Calculated properties

magnesium and hafnium co-doped AlN, hexagonal BN-like polymorph with planarity enforced, 16.7% and 16.7% of cation sites respectively, clamped to the wurtzite phase's (0001) plane at -3% biaxial strain, one quasi-random Al32Mg8Hf8N48 cell
functional: r2SCAN
remark: not checked against measurements
energy relative to the wurtzite film: 488.2 meV per formula unit

layered hexagonal (held flat) AlN with Ca on 8.33% of the cation sites and Hf on 8.33% of the cation sites, clamped to the wurtzite phase's (0001) plane at -3% biaxial strain, one quasi-random Al40Ca4Hf4N48 cell
functional: LDA
remark: not checked against measurements
energy relative to the wurtzite film: 566.3 meV per formula unit

magnesium and zirconium co-doped AlN, hexagonal BN-like polymorph with planarity enforced, 8.33% and 8.33% of cation sites respectively, clamped to the wurtzite phase's (0001) plane at 0% biaxial strain, one quasi-random Al40Mg4Zr4N48 cell
functional: LDA
remark: not checked against measurements
energy relative to the wurtzite film: 290.7 meV per formula unit

zinc and zirconium co-doped AlN, hexagonal BN-like polymorph with planarity enforced, 8.33% and 8.33% of cation sites respectively, clamped to the wurtzite phase's (0001) plane at -3% biaxial strain, one quasi-random Al40Zn4Zr4N48 cell
functional: r2SCAN
remark: not checked against measurements
energy relative to the wurtzite film: 580.5 meV per formula unit

ZnO with 8.33% cation-site Cd doping in the layered-hexagonal (h-BN-type) phase, layers held planar, clamped to the wurtzite phase's (0001) plane at -3% biaxial strain, one quasi-random Zn44Cd4O48 cell
functional: PBEsol
remark: not checked against measurements
energy relative to the wurtzite film: 334.4 meV per formula unit

layered hexagonal (held flat) GaN with In on 8.33% of the cation sites, clamped to the wurtzite phase's (0001) plane at +2% biaxial strain, one quasi-random Ga44In4N48 cell
functional: r2SCAN+rVV10
remark: not checked against measurements
energy relative to the wurtzite film: 470.7 meV per formula unit

AlN:Si with compensating cation vacancies, layered hexagonal with the layers fixed flat, cation-site fractions 6.25% Si and 2.08% vacant, clamped to the wurtzite phase's (0001) plane at +2% biaxial strain, one quasi-random Al44Si3N48 cell
functional: HSE06 on r2SCAN+rVV10 geometries
remark: not checked against measurements
energy relative to the wurtzite film: 269.1 meV per formula unit

calcium and silicon co-doped AlN, hexagonal BN-like polymorph with planarity enforced, 16.7% and 16.7% of cation sites respectively, clamped to the wurtzite phase's (0001) plane at -2% biaxial strain, one quasi-random Al32Ca8Si8N48 cell
functional: HSE06 on r2SCAN+rVV10 geometries
remark: not checked against measurements
energy relative to the wurtzite film: 572.0 meV per formula unit

magnesium and silicon co-doped GaN, hexagonal BN-like polymorph with planarity enforced, 8.33% and 8.33% of cation sites respectively, clamped to the wurtzite phase's (0001) plane at -2% biaxial strain, one quasi-random Ga40Mg4Si4N48 cell
functional: LDA
remark: not checked against measurements
energy relative to the wurtzite film: 648.0 meV per formula unit